First-principles data

r²SCAN+rVV10 gives a single N$_2$ molecule on freestanding single-layer 1H-MoS$_2$ with a one-ring pore removing three Mo and three S columns (remark: r2SCAN+rVV10 missed its lab check on the few such cases measured; the empty sheet may be in a higher spin state; one such state, which may not be the lowest) an energy relative to the free gas when chemisorbed of -0.94 eV.
HSE06-D3(BJ) on r²SCAN+rVV10 geometries gives one CH4 molecule on free-standing monolayer h-BN with a 13-atom hole (the three rings about one B) whose 9 rim atoms each carry one H (remark: r2SCAN+rVV10 missed its lab check on the few such cases measured; partly strain, at r2SCAN+rVV10's lattice constant; only a gas that has settled in a well meets a barrier) an energy of the penetration transition state with respect to the free gas of -0.158 eV.
HSE06-D3(BJ) on r²SCAN+rVV10 geometries gives one N2 molecule on free-standing pristine graphene (remark: r2SCAN+rVV10 missed its lab check on the few such cases measured; bonds of the sheet break open; the gas bonds to the opening on its way, and may stay there; partly strain, at r2SCAN+rVV10's lattice constant) an energy of the penetration transition state with respect to the free gas of 7.89 eV and an activation energy for permeation from the physisorbed state of 8.01 eV.